Calculations on a (110)-oriented cubic Li2AuGa surface in F-43m, no. 216 (4.4 Å film) with GGA-PBEsol yield a density of states within about 0.2 eV of the Fermi level of 0.282 states/eV per atom.
With r2SCAN meta-GGA, we obtain for a (010)-oriented monoclinic ordered In0.5Ga0.25Al0.25P surface in Cm, no. 8 (8.0 Å film) a surface energy of 0.80 J/m².
With LAK, we obtain for wurtzite InSb in P6_3mc, no. 186 (remark: doubtful: the gap is so narrow that the bands may be crossed or inverted) a calculated smallest direct gap of 0.143 eV. In the lab, InSb (zincblende, F-43m) shows a band gap of 0.17 eV (300 K).
With GGA-PBE, we obtain for Ca-site Sr (Sr_Ca) in tetragonal ordered Ba0.5Ca0.5NbO3 in P4mm, no. 99 (1 in 4) a substitution energy of -0.42 eV.
With DFT-LDA, we obtain for a (101) slab of tetrataenite (NiFe) (10.3 Å film) (remark: doubtful: it includes the strain energy of another functional's geometry) a surface energy of 2.94 J/m².
With PBE0, we obtain for a two-dimensional crystal of orthorhombic ordered TiNCl0.75Br0.25 in Fmm2, no. 42 (1 layer) a calculated smallest direct gap of 2.335 eV.
Calculations on a neutral As-site vacancy (V_As) (site 2 of 2) in trigonal Ga3PAs2 in P3m1, no. 156 (under +0.5% of biaxial strain in the (0001) plane ({111} on the underlying cubic axes), 24-atom cell) with GGA-PBE (remark: doubtful) yield a net spin moment of the cell of 0.333 μB and a largest spin moment on one atom of 0.039 μB.
With GGA-PBEsol, we obtain for a (110)-oriented low-cristobalite GaPO4 surface (9.9 Å film) an electron affinity of 4.19 eV.